Computed values

Compound & Symmetry & Method & Result \\
\hline
La$_3$CuO$_2$Se$_3$ & Pnma & r²SCAN & heat of formation -2.60 eV atom⁻¹ \\
Sr$_2$MgZn$_2$ & C2/c & r²SCAN & plasma frequency 3.03 eV; Fermi velocity v$_F$ (rms) 3.52 ×10⁵ m/s; interconnect figure of merit ρλ 21.2 ×10⁻¹⁶ Ω m²; minimum plasma frequency 2.62 eV; largest principal value of ω$_p$ 3.40 eV; electrical resistivity times electron mean free path (ρ·λ) for transport along the best axis 19.0 ×10⁻¹⁶ Ω m² \\
NbVPd$_2$ & P4/mmm & r²SCAN & plasma frequency 4.56 eV; Fermi velocity v$_F$ (rms) 3.35 ×10⁵ m/s; interconnect figure of merit ρλ 8.77 ×10⁻¹⁶ Ω m²; minimum plasma frequency 4.30 eV; largest principal value of ω$_p$ 5.03 eV; electrical resistivity times electron mean free path (ρ·λ) for transport along the best axis 8.49 ×10⁻¹⁶ Ω m² \\
Li$_4$NiOsO$_6$ & C2 & r2SCAN+U & hull distance 4 meV/atom; mass density 5.83 g/cm^3; SOC-corrected formation energy -1.798 eV atom⁻¹ \\
RbSrYCl$_6$ & P-31c & r2SCAN+rVV10 shifted to the HSE06 gap & n$_o$(589 nm) 1.64; n (E ∥ c, λ = 589 nm) 1.62 \\
tetragonal Cu$_3$ErBa$_2$O$_6$ & P4/mmm & r2SCAN shifted to the HSE06 gap & long-wavelength index of refraction 2.18; ε$_{inf}$ 4.75; optical constant n at 589 nm 2.30; Δn (long-wavelength limit) 0.329; birefringence (λ = 589 nm) 0.436; E$_{onset}$ (direct absorption, α = 1/μm) 3.09 eV \\
Pd$_2$InGe & P2$_1$/m & r²SCAN & Re(ε) at 633 nm -6.7; imaginary relative permittivity (2nk) at 633 nm 12 \\
Pd$_8$Sn$_2$Bi & C2/m & r²SCAN & ρλ figure of merit along the worst transport axis 16.2 ×10⁻¹⁶ Ω m² \\